Calculated properties

Within DFT (PBEsol), the (11-20) face of V2CS in R-3m (6.1 Å film) is found to have a surface energy of 2.30 J m⁻².
The (101) surface of Pt2Ag3 in I4/mmm (5.5 Å film) was studied in SevenNet-0 (machine-learned potential), where its surface energy equals 1.33 J m⁻².
Within SevenNet-0 (machine-learned potential), the (110) face of MnPtCuAl in F-43m (8.5 Å film) is found to have a surface energy of 1.22 J m⁻².
Within r2SCAN+rVV10, the (100) face of SrPtAuSn2 in P4/nmm (9.4 Å film) (remark: doubtful: it includes the strain energy of another functional's geometry) is found to have a surface energy of 0.97 J m⁻².
The (100) face of Nb2Ir2In in P4/mbm (3.8 Å film) was studied in BEEF-vdW, where its surface energy equals 1.90 J m⁻².
Within DFT-LDA, the (10-10) surface of Sc2InN in P63/mmc (5.6 Å film) (remark: doubtful: it includes the strain energy of another functional's geometry) is found to have a surface energy of 1.92 J m⁻².
Within MACE-MPA-0 (machine-learned potential), the (100) face of YScSb in P4/nmm (10.7 Å film) is found to have a surface energy of 1.00 J m⁻².
Within HISS, the (110) surface of ZrRh5Al4 in P4/mmm (8.4 Å film) (remark: doubtful: it includes the strain energy of another functional's geometry) is found to have a surface energy of 2.29 J m⁻².
Within vdW-DF-cx, the (11-20) face of Ag3Cu in R-3m (5.6 Å film) (remark: doubtful: it includes the strain energy of another functional's geometry) is found to have a surface energy of 1.54 J m⁻².
The (010) face of Y2Rh2In in Immm (5.8 Å film) was studied in r2SCAN meta-GGA, where its surface energy equals 1.44 J m⁻².
Within HSE12, the (110) face of BaYPt2 in P4/mmm (5.0 Å film) (remark: doubtful: it includes the strain energy of another functional's geometry) is found to have a surface energy of 0.66 J m⁻².
The (11-20) face of LaCo2 in P6/mmm (5.8 Å film) was studied in AM05 (remark: doubtful: it includes the strain energy of another functional's geometry), where its surface energy equals 1.87 J m⁻².
Within HSE06 hybrid DFT, the (110) face of Y8Zn2In in C2/m (4.8 Å film) (remark: doubtful: it includes the strain energy of another functional's geometry) is found to have a surface energy of 1.07 J m⁻².
Within DFT (PBEsol), the (001) face of La3FeC3 in Cmcm (8.2 Å film) is found to have a surface energy of 1.00 J m⁻².
Within r2SCAN+SOC, the (10-10) face of YZr2N3 in P-3m1 (14.2 Å film) is found to have a surface energy of 2.77 J m⁻².
Within BEEF-vdW, the (110) face of Nb2W6Mo3 in C2/m (8.8 Å film) (remark: doubtful: it includes the strain energy of another functional's geometry) is found to have a surface energy of 3.27 J m⁻².
Within WC, the (110) surface of TaCu2Al in P4mm (4.0 Å film) (remark: doubtful: it includes the strain energy of another functional's geometry) is found to have a surface energy of 2.21 J m⁻².
The (010) face of La2ScTiO6 in P2_1/c (5.7 Å film) was studied in MACE-MPA-0 (machine-learned potential), where its surface energy equals 0.77 J m⁻².
Within DFT (PBEsol), the (10-10) face of Ca2VIr3 in P6_3/mmc (9.5 Å film) is found to have a surface energy of 1.66 J m⁻².
The (10-10) surface of Y2ZrN3 in P-3m1 (8.7 Å film) was studied in HSE06 hybrid DFT (remark: doubtful: it includes the strain energy of another functional's geometry), where its surface energy equals 2.30 J m⁻².
Within r2SCAN+rVV10, the (100) surface of Zr2Ge in I4/mmm (5.8 Å film) is found to have a surface energy of 2.07 J m⁻².
Experiment gives Ag (Fm-3m) a mean surface energy of 1.14 J/m². The (11-20) face of 4H-Ag (4.3 Å film) was studied in DFT (PBEsol), where its surface energy equals 1.21 J m⁻².
Within DFT (PBEsol), the (110) face of ZnAl3 in P4/mmm (10.0 Å film) is found to have a surface energy of 1.02 J m⁻².
Within HSE06 hybrid DFT, the (010) surface of ScWN3 in P21/m (5.2 Å film) is found to have a surface energy of 1.58 J m⁻².
The (100) face of CaYSe2F in P4/nmm (7.9 Å film) was studied in DFT (PBEsol), where its surface energy equals 0.64 J m⁻².
Within WC, the (110) face of TiVO4 in Pmma (6.6 Å film) (remark: doubtful: it includes the strain energy of another functional's geometry) is found to have a surface energy of 1.17 J m⁻².
The (100) surface of SrTiIr in P4/nmm (6.4 Å film) was studied in SCAN+rVV10 (remark: doubtful: it includes the strain energy of another functional's geometry), where its surface energy equals 1.42 J m⁻².
Within SCAN+rVV10, the (001) surface of SrCa3Rh in P-1 (7.0 Å film) (remark: doubtful: it includes the strain energy of another functional's geometry) is found to have a surface energy of 0.57 J m⁻².
Within SevenNet-0 (machine-learned potential), the (110) face of TiRhAs in F-43m (8.2 Å film) is found to have a surface energy of 1.08 J m⁻².
The (11-20) surface of AuSn2Sb in R-3m (4.2 Å film) was studied in HSE06 hybrid DFT (remark: doubtful: it includes the strain energy of another functional's geometry), where its surface energy equals 0.39 J m⁻².
Within SG4, the (001) surface of Pd8Au3 in C2/m (9.7 Å film) (remark: doubtful: it includes the strain energy of another functional's geometry) is found to have a surface energy of 1.82 J m⁻².
The (101) face of TiNiGe2 in P4/nmm (10.1 Å film) was studied in AM05 (remark: doubtful: it includes the strain energy of another functional's geometry), where its surface energy equals 1.80 J m⁻².